Ge1 La1 Ru1(1 0 0) (space group P4/nmm, #129), slab thickness = 8.6 Å by r²SCAN => work function 3.23 eV
Rh5Cu (space group C2/m), (110) surface, 10.2 Å film by PBEsol => work function 4.76 eV
Al1 Mn1 Pt1 Ti1(1 1 0) (space group F-43m, #216), slab thickness = 6.3 Å by r2SCAN+rVV10 => work function 4.62 eV
Ga1 Rh1 Sr2(11-20) (space group R3m, #160), slab thickness = 8.6 Å by r2SCAN+D3(BJ) => work function 2.84 eV
Al1 P1 Ru2(1 0 0) (space group Cmcm, #63), slab thickness = 6.1 Å by HSE06 => work function 4.49 eV
NiS2 (space group Pnnm), (100) surface, 4.5 Å film by SOGGA => work function 4.85 eV
ScGaAl, (001) film, about 8 Å thick (on the ordered crystal's own axes), with In for the outermost Ga by PBEsol+SOC => work function 3.69 eV
Nb1 Ti1(1 1 0) (space group P4/mmm, #123), slab thickness = 12.1 Å by PBEsol => work function 4.75 eV
Cu1 Pt2(0 0 1) (space group Pnma, #62), slab thickness = 12.2 Å by PBEsol => work function 5.13 eV
Cu1 Ga1 Mn1(11-20) (space group P-6m2, #187), slab thickness = 4.1 Å by AM05 => work function 4.40 eV
Al1 Cu1 Nb1(1 0 0) (space group I4mm, #107), slab thickness = 7.2 Å by r²SCAN => work function 3.91 eV
Ti3Ga (space group Pmmn), (001) surface, 10.2 Å film by HISS => work function 4.15 eV
Pt1 Ti5 Zn2(1 0 0) (space group I4/mmm, #139), slab thickness = 3.8 Å by HISS => work function 3.81 eV
Ga3 Mg4 Pt2, thin (100)-oriented layer, ~14 Å thick, indexed on the ordered crystal's axes, outermost Mg replaced by Al by rVV10 => work function 4.24 eV
Ag1 In1 Pd1 Rh1(1 1 0) (space group F-43m, #216), slab thickness = 4.5 Å by PBEsol => work function 4.74 eV
B3 Ta1 V1(0 0 1) (space group Cmcm, #63), slab thickness = 4.6 Å by PBEsol => work function 4.88 eV
BaFeRhP2 (space group I-4m2), (100) surface, 3.8 Å film by HSE06 (remark: doubtful) => work function 4.29 eV
Ir1 V3 Zr2(10-10) (space group P6_3/mmc, #194), slab thickness = 8.9 Å by r²SCAN => work function 3.58 eV
NbMnCoGa (space group F-43m), (110) surface, 8.3 Å film by LDA => work function 4.52 eV
Sc5CO5 (space group C2/m), (100) surface, 14.2 Å film by PBEsol => work function 2.17 eV
Ge2 Rh5 Si1(1 0 0) (space group Pbam, #55), slab thickness = 5.4 Å by r²SCAN => work function 4.53 eV
Hf3 Pt1 S4 Te4 (space group P2/m, #10), free-standing 2D crystal, 2-layer by rVV10 => work function 5.10 eV
CoCu3Al5 (space group I-4m2), (100) surface, 6.0 Å film by HSE06 (remark: doubtful) => work function 4.28 eV
Co3 Ir2(1 1 0) (space group I4/mmm, #139), slab thickness = 3.7 Å by PBEsol => work function 5.21 eV